Simulation summary

formula  space group  theory  remark  ΔE_f [eV atom⁻¹]
Y2Cu2Te  P-6m2  MS2  doubtful: it includes the strain energy of another functional's geometry  -0.73